Simulation summary

crystal  case  functional  remark  result
a-InGaZnO4 cooled at a rate of 3 × 10¹² K/s  O atom (neighbours Zn at 1.96 Å (which has 4 O), In at 2.04 Å (4 O), In at 2.13 Å (6 O), Zn at 2.15 Å (3 O); 2.62 Å from the defect) at an O vacancy (charge 0; the missing O was bonded to 1 In, 1 Ga and 2 Zn; nearest metals Zn at 1.7 Å, Ga at 1.8 Å, Zn at 2.3 Å, In at 2.4 Å and Zn at 2.9 Å), smeared by 1 eV, energy axis anchored to the peak position measured for ZnO  r2SCAN with half a core hole  such values missed their lab check; a learned potential made the glass  X-ray absorption onset E_onset at the O K edge (0.25 Mb criterion) 531.05 eV; O K-edge XAS centroid (528–548 eV) 538.44 eV; E_peak (O K-edge XAS, peak 1 of 4) 531.8 eV; energy of the 2nd of 4 maxima in the oxygen K-edge X-ray absorption spectrum 534.9 eV; oxygen K-edge NEXAFS peak position (3rd peak out of 4) 537.4 eV; O K-edge XAS peak position (4th of 4 peaks) 539.7 eV
non-crystalline In–Ga–Zn oxide with [In]:[Ga]:[Zn] = 1:1:2  O atom (neighbours Ga at 1.81 Å (which has 4 O), Zn at 1.93 Å (5 O), Zn at 2.00 Å (4 O)), pristine structure from quench run 3, 1 eV line broadening, absolute energy scale set by the measured peak of ZnO  r2SCAN with a full core hole  such values missed their lab check; a learned potential made the glass  X-ray absorption onset E_onset at the O K edge (0.25 Mb criterion) 532.14 eV; O K-edge XAS centroid (528–548 eV) 538.36 eV; E_peak (O K-edge XAS, peak 1 of 2) 535.6 eV; energy of the 2nd of 2 maxima in the oxygen K-edge X-ray absorption spectrum 541.1 eV
non-crystalline In–Ga–Zn oxide with [In]:[Ga]:[Zn] = 4:1:1  O atom (neighbours Ga at 1.82 Å (which has 4 O), In at 2.11 Å (6 O), In at 2.34 Å (6 O)), pristine structure from quench run 3, 1 eV line broadening, absolute energy scale set by the measured peak of ZnO  r2SCAN with a full core hole  such values missed their lab check; a learned potential made the glass  X-ray absorption onset E_onset at the O K edge (0.25 Mb criterion) 531.44 eV; O K-edge XAS centroid (528–548 eV) 538.29 eV; E_peak (O K-edge XAS, peak 1 of 3) 533.3 eV; energy of the 2nd of 3 maxima in the oxygen K-edge X-ray absorption spectrum 537.7 eV; oxygen K-edge NEXAFS peak position (3rd peak out of 3) 545.5 eV
non-crystalline In–Ga–Zn oxide with [In]:[Ga]:[Zn] = 10:1:1  O atom (neighbours Ga at 1.89 Å (which has 4 O), Zn at 2.17 Å (4 O), In at 2.18 Å (5 O), In at 2.32 Å (5 O); 2.42 Å from the defect) at an O vacancy (charge +2; the missing O was bonded to 2 In, 1 Ga and 1 Zn; nearest metals Zn at 1.9 Å, In at 2.3 Å, In at 2.5 Å, Ga at 2.5 Å and Ga at 3.6 Å), smeared by 1 eV, energy axis anchored to the peak position measured for ZnO  r2SCAN with half a core hole  such values missed their lab check; a learned potential made the glass  X-ray absorption onset E_onset at the O K edge (0.25 Mb criterion) 531.47 eV; O K-edge XAS centroid (528–548 eV) 538.44 eV; E_peak (O K-edge XAS, peak 1 of 3) 534.3 eV; energy of the 2nd of 3 maxima in the oxygen K-edge X-ray absorption spectrum 537.4 eV; oxygen K-edge NEXAFS peak position (3rd peak out of 3) 540.1 eV
amorphous In-Ga mixed oxide with a molar In-to-Ga ratio of 3:1  O atom (neighbours In at 2.17 Å (which has 4 O), In at 2.20 Å (6 O), In at 2.21 Å (5 O), In at 2.42 Å (5 O); 2.63 Å from the defect) at an O vacancy (charge 0; the missing O was bonded to 3 In; nearest metals In at 1.8 Å, In at 2.2 Å, In at 2.3 Å, In at 2.8 Å and Ga at 3.8 Å), smeared by 1 eV, energy axis anchored to the peak position measured for ZnO  LAK with a full core hole on r2SCAN geometries  such values missed their lab check; a learned potential made the glass  X-ray absorption onset E_onset at the O K edge (0.25 Mb criterion) 530.81 eV; O K-edge XAS centroid (528–548 eV) 537.79 eV; E_peak (O K-edge XAS, peak 1 of 5) 532.8 eV; energy of the 2nd of 5 maxima in the oxygen K-edge X-ray absorption spectrum 535.1 eV; oxygen K-edge NEXAFS peak position (3rd peak out of 5) 537.6 eV; O K-edge XAS peak position (4th of 5 peaks) 541.3 eV
amorphous Ga2O3  mean spectrum of 8 random O atoms, defect-free, quenched sample 3, 1 eV broadening, energy scale calibrated to ZnO's measured peak  r2SCAN with a full core hole  such values missed their lab check; a learned potential made the glass  X-ray absorption onset E_onset at the O K edge (0.25 Mb criterion) 532.76 eV; O K-edge XAS centroid (528–548 eV) 538.98 eV; E_peak (O K-edge XAS, peak 1 of 2) 534.6 eV; energy of the 2nd of 2 maxima in the oxygen K-edge X-ray absorption spectrum 537.7 eV